When an I atom (bonded to Hf, and to 3 Ru of the surface; one of 2 alike) of intact adsorbed HfI4 on Ru(0001)-(2×2) with 0.25 ML of O in hcp sites (coverage 0.99 per nm²) is calculated with PBEsol ΔSCF on r2SCAN+rVV10 geometries (remark: its lab check passed, but had no case like this; partly dissociated, with a bond stretched by over 18%; a bond of the surface opens), the I 3d5/2 binding energy (referenced to the Fermi level, calibrated to one measured line) is 620.08 eV. We ran PBE0-D3(BJ)//ωB97X-D3(BJ) on the gas-phase electron-impact dissociative ionization e + RuCl2(CO)4 → RuCl(CO)4⁺ + Cl + 2e (remark: not checked against measurements) and found that its minimum energy thermochemically required for the reaction at 0 K is 10.69 eV. When the reaction HF* → F* + H* on Si-terminated tetragonal WSi2(112) is calculated with harmonic transition-state theory on r2SCAN+rVV10//rev-vdW-DF2 (remark: the same calculation in rev-vdW-DF2 missed its lab check on barriers), the decadic logarithm of the forward rate coefficient in s⁻¹ at 200 °C is 9.6, the decadic logarithm of the forward rate coefficient in s⁻¹ at 300 °C is 9.9, the decadic logarithm of the forward rate coefficient in s⁻¹ at 400 °C is 10.1, the log10 kb (s⁻¹ per site, unit coverages) at 300 °C is -9.2 and the log10 of the reactive uptake coefficient per gas-surface collision at T = 300 °C is -1.5. We ran r2SCAN+rVV10 on the initially bare AlN(10-10) surface at HCl coverage of 9.7 nm⁻² (0.93 nm² cell) (remark: a rebuilt layer, which a real surface needn't reach) and found that its pre-modification mean Bader charge, lifted surface Al bonded to 4 added Cl is 2.43 e and its mean Bader charge of lifted surface Al bonded to 4 Cl from the added atoms, after modification is 2.47 e. When a surface Si atom (bonded to F and 3 O, and to N of the adsorbate; 1.2 Å below the adsorbate-free surface's top heavy atom) beside intact adsorbed HNMe2 on α-cristobalite SiO2(101) with 4.9 F per nm² (coverage 0.61 per nm²) is calculated with r2SCAN ΔSCF on r2SCAN+rVV10 geometries (remark: its lab check passed, but had no case like this), the Si 2p3/2 core-electron binding energy (CEBE) from the adsorbate-free substrate's vacuum level on a scale anchored to one measured line is 109.68 eV, the Si 2p3/2 core-level shift with respect to the substrate line is -0.10 eV, the Si 2p3/2 XPS shift due to initial-state effects, measured from the substrate's own peak is 0.04 eV and the final-state contribution to the Si 2p3/2 core-level shift relative to the substrate peak is -0.14 eV. We ran r²SCAN on an In atom (bonded to 5 O; 2.90 Å from the defect) at interstitial H (charge -1; as a hydroxyl; nearest metals In at 2.5 Å, In at 2.7 Å, Ga at 2.8 Å, In at 2.8 Å and In at 2.9 Å) in amorphous oxide with a metal composition of In:Ga:Zn = 2:2:1 (remark: such values missed their lab check, which had only other elements; a learned potential made the glass; metals trap two of the electrons, and in HSE06 such forms are almost never as stable as charge +1) and found that its QCC C_Q for In-115 is -345 MHz and its quadrupole asymmetry parameter η is 0.45. When V_O near the interface of m-ZrO2 (001) over amorphous SiO2 (0.6 Å into the amorphous SiO2 from interface 1, at a site bonded to 1 Si + 1 Zr) is calculated with HSE (remark: one site in one model), the M_tot (spin) for charge state +2 is 0.00 μB and the shortest Si-Zr distance across the vacancy in charge state +2 is 4.34 Å. When an O atom (bonded to 1 Ga and 2 Zn at 1.85 to 1.94 Å) (the higher in coupling of 2 such) in amorphous oxide with a metal composition of In:Ga:Zn = 1:3:6 (defect-free, quenched sample 3) is calculated with HSE06 on r2SCAN geometries (remark: such values missed their lab check; a learned potential made the glass), the ¹⁷O quadrupolar coupling constant C_Q is 5.96 MHz. We ran r²SCAN on an extra Al atom in borosilicate glass with four B to 15 Si (charge 0, mean over cells' lowest sites) (remark: the glass is a bond-switching model) and found that its QB(Al) is 2.21 e and its total magnetisation is 1 μB. We ran RPBE//r2SCAN+rVV10 on the reaction SiH3Cl(g) → SiH2Cl* + H* (dissociative adsorption) at the two atoms of one dimer (bare Ge and bare Ge) on otherwise H-covered Ge(001)-2×1 (2.56 nm² cell) (remark: r2SCAN+rVV10 missed its lab check on barriers) and found that its activation energy from the adsorbed state is 0.52 eV, its transition-state energy relative to the separated reactants is 0.60 eV, its reverse barrier height Eb,rev is 1.55 eV and its overall reaction barrier, maximum energy rise from any state to a subsequent state is 0.60 eV. We ran r2SCAN-D4//ωB97X-D3(BJ) on the gas-phase dissociative electron attachment e⁻ + HfI4 → HfI3 + I⁻ (remark: not checked against measurements) and found that its minimum energy thermochemically required for the reaction at 0 K is 0.69 eV. When an O atom (neighbours Ga at 1.85 Å (which has 4 O), Ga at 1.85 Å (4 O), Ga at 2.25 Å (5 O)) in amorphous Ga2O3 (defect-free, quenched sample 1, 1 eV broadening, energy scale calibrated to ZnO's measured peak) is calculated with r2SCAN with a full core hole (remark: such values missed their lab check; a learned potential made the glass), the O K-edge XANES onset energy at σ = 0.25 Mb is 532.40 eV, the O K-edge XAS centroid (528–548 eV) is 538.40 eV, the photon energy of the 1st of 3 absorption maxima at the oxygen K edge is 533.6 eV, the O K-edge photoabsorption peak location (no. 2 of 3) is 537.9 eV and the O K-edge XAS peak energy E_peak (3rd of 3) is 544.5 eV.